Simulation summary

Crystal, System, Method, Remark, Result
"Si(100)-(2×1), with one H on each dimer atom", "etch step (*Si)SiF3 + H2O2(g) → *Si(OH) + SiF3(OH)(g) (H2O2 breaking the last Si-Si back bond; once the site has reacted with 2 HF), 1.18 nm² cell", ωB97M-V//r2SCAN+rVV10, not checked against measurements, "adsorption energy E_ads prior to reaction, with negative values for exothermic adsorption -0.36 eV; ΔE_rxn (separated reactants → separated products) -5.19 eV"
β-Si3N4(0001) with 6.0 NH2 and 6.0 NH per nm², "reaction N-H* + SiMe3(NHSiMe3) → N-SiMe3* + SiMe3(NH2) (first ligand exchange), 1.50 nm² cell", ωB97M-V//r2SCAN+rVV10, not checked against measurements, "E_ads of the unreacted molecule (negative = bound) -0.68 eV; ΔE_rxn from the separated reactants to the separated products -0.20 eV; product-complex energy relative to the separated reactants (products adsorbed, not yet desorbed) -0.72 eV; product desorption energy 0.52 eV"
otherwise H-passivated 4H-SiC(0001) surface with bilayer-high steps, "reaction SiH2Cl2(g) → SiHCl2* + H* (dissociative adsorption) at two neighbouring atoms of a step's edge (bare C and bare C), slab model with a 2.62 nm² lateral cell", ωB97M-V//r2SCAN+rVV10, not checked against measurements, "E_ads of the unreacted molecule (negative = bound) -0.37 eV; overall reaction energy, from the separated reactants to the product -4.15 eV"
"GaN(0001), with three Cl for every four top Ga atoms", "etch step *GaCl2 + HF(g) → *GaCl2-F + H (on 1 N) (HF splitting its H-F bond), periodic surface cell, 1.05 nm² in area", RPBE//r2SCAN+rVV10, not checked against measurements; the polar slab has an unscreened field, "adsorption energy E_ads prior to reaction, with negative values for exothermic adsorption 0.24 eV"
α-cristobalite SiO2(101) with 4.9 single silanols per nm², "etch step (*O)SiF3 + PF5(g) → *OPF4 + SiF4(g) (PF5 breaking the last Si-O back bond; once the site has reacted with 2 HF), 1.63 nm² cell", RPBE//r2SCAN+rVV10, not checked against measurements, adsorption energy ΔE_ads of the unreacted species (more negative = more strongly bound) 0.22 eV; ΔE (separated reactants → separated products) -0.08 eV; adsorbed product complex energy with respect to the isolated reactants 0.12 eV; desorption energy of the gas-phase product -0.20 eV
Al(111) at zero adsorbate coverage, "etch step SF6(g) → 3 F (each on 1 Al) + SF3 (near the surface, with no covalent bond to it), where the SF3 is held as a cation (SF6 breaking its S-F bond), periodic surface cell, 1.10 nm² in area", RPBE//r2SCAN+rVV10, not checked against measurements, "adsorption energy E_ads prior to reaction, with negative values for exothermic adsorption 0.06 eV; reaction energy ΔEr from the isolated reactants to the product -4.37 eV"
F-terminated m-HfO2(-111) (18.3 F nm⁻²), "ligand transfer F* + AlCl(CH3)2 → CH3* + AlFCl(CH3), which hands CH3 to a top Hf atom (originally bonded to 5 F and 3 O; already with 1 CH3 in place of as many F), periodic surface cell, 1.31 nm² in area", RPBE//r2SCAN+rVV10, "not checked against measurements; the starting surface has a lower form; the surface is metastable, as it has a lower form", "adsorption energy E_ads prior to reaction, with negative values for exothermic adsorption -0.03 eV; ΔEr between separated reactants and separated products, surface in its lowest-lying structure found 0.94 eV"
"fluorinated monoclinic ZrO2(-111), with 18.0 F per nm²", "etch step *ZrF5 + HF(g) → *ZrF5-F + H (on 1 O) (HF splitting its H-F bond), simulation box with 1.33 nm² in-plane area", rev-vdW-DF2//r2SCAN+rVV10, "not checked against measurements; the surface is metastable, as it has a lower form", adsorption energy ΔE_ads of the unreacted species (more negative = more strongly bound) -0.62 eV
otherwise Cl-covered Ge(001) with a (2×1) reconstruction, "reaction PH3(g) → PH2* + H* (dissociative adsorption) at the two atoms of one dimer (bare Ge and bare Ge), slab model with a 2.56 nm² lateral cell", RPBE//r2SCAN+rVV10, not checked against measurements, "E_ads of the unreacted molecule (negative = bound) -0.79 eV; overall reaction energy, from the separated reactants to the product -0.90 eV"
H-terminated GaP(001)-(2×2), "reaction GaCH3(g) + H* → GaH(CH3)* (insertion in a surface bond) at a surface P atom, 1 H atom per dimer, A_cell = 1.18 nm²", r2SCAN+rVV10, not checked against measurements, "E_ads of the unreacted molecule (negative = bound) -0.89 eV; overall reaction energy, from the separated reactants to the product -1.81 eV"
(0001) surface of LaF3, "ligand transfer F* + AlCl(CH3)2 → CH3* + AlFCl(CH3), which hands CH3 to a top La atom (originally bonded to 9 F), periodic surface cell, 1.33 nm² in area", r2SCAN+rVV10, not checked against measurements, "adsorption energy E_ads prior to reaction, with negative values for exothermic adsorption -1.94 eV; ΔE_rxn (separated reactants → separated products) 1.04 eV; final-state energy before desorption, relative to the separated reactants 0.08 eV; E_des of the gaseous product 0.96 eV"
hydroxyl-covered α-Al2O3(0001) surface bearing 15.3 bridging OH groups nm⁻², "reaction O-SiMe3* + ZnEt2 → O-ZnEt* + SiMe3Et (inhibitor's displacement; following O-H* + SiMe3(NMe2) → O-SiMe3* + HNMe2; the grafted Si is bonded to one O of the surface), slab model with a 1.37 nm² lateral cell", rev-vdW-DF2//r2SCAN+rVV10, not checked against measurements, "E_ads of the unreacted molecule (negative = bound) -0.59 eV; ΔE_rxn from the separated reactants to the separated products -0.03 eV; reaction energy for the lowest-energy site found, between separated reactants and separated products -0.31 eV; product-complex energy relative to the separated reactants (products adsorbed, not yet desorbed) -0.50 eV; product desorption energy 0.47 eV"
otherwise H-covered Si(001)-2×1, "reaction BH3(g) → BH2* + H* (dissociative adsorption; BH2 goes to the Ge atom and H to the Si atom) at the two atoms of one dimer (bare Si and bare Ge), 2.36 nm² cell", ωB97M-V//r2SCAN+rVV10, not checked against measurements, E_ads of the unreacted molecule (negative = bound) -1.89 eV
clean AlAs (110) facet, "reaction CBr4(g) → CBr3* + Br* (dissociative adsorption; CBr3 goes to the As atom and Br to the Al atom) at two bonded surface atoms (bare Al and bare As), slab model with a 1.36 nm² lateral cell", r2SCAN+rVV10, not checked against measurements, "E_ads of the unreacted molecule (negative = bound) -0.76 eV; overall reaction energy, from the separated reactants to the product -2.76 eV"
clean GaAs(001)-β2(2×4), "reaction Ga(CH3)3(g) → Ga(CH3)2* + CH3* (dissociative adsorption; Ga(CH3)2 goes to the As atom and CH3 to the Ga atom) at a threefold atom at the trench's edge and the dimer atom that it bears (bare Ga and bare As), 2.55 nm² cell", r2SCAN+rVV10, not checked against measurements, "E_ads of the unreacted molecule (negative = bound) -0.64 eV; overall reaction energy, from the separated reactants to the product -1.53 eV"
ZnF2(110), "ligand transfer F* + SiCl4 → Cl* + SiFCl3, which hands Cl to a top Zn atom (originally bonded to 5 F), 1.65 nm² cell", ωB97M-V//r2SCAN+rVV10, not checked against measurements, "adsorption energy E_ads prior to reaction, with negative values for exothermic adsorption -0.76 eV; ΔE_rxn (separated reactants → separated products) -0.81 eV; final-state energy before desorption, relative to the separated reactants -1.01 eV; E_des of the gaseous product 0.20 eV"
(010) surface of YF3, "ligand transfer F* + SiCl4 → Cl* + SiFCl3, which hands Cl to a top Y atom (originally bonded to 8 F), periodic surface cell, 1.66 nm² in area", HSE06-D3(BJ)//r2SCAN+rVV10, not checked against measurements, "adsorption energy E_ads prior to reaction, with negative values for exothermic adsorption -0.60 eV; ΔE_rxn (separated reactants → separated products) -0.43 eV; final-state energy before desorption, relative to the separated reactants -1.00 eV; E_des of the gaseous product 0.57 eV"
hydroxylated anatase TiO2(001) surface with a terminal OH density of 4.7 nm⁻², "reaction O-TiCl3* + H2O → O-TiCl2(OH)* + HCl (co-reactant's ligand exchange; following O-H* + TiCl4 → O-TiCl3* + HCl; the grafted Ti is bonded to one O and one OH of the surface), slab model with a 1.28 nm² lateral cell", RPBE//r2SCAN+rVV10, not checked against measurements, E_ads of the unreacted molecule (negative = bound) -0.30 eV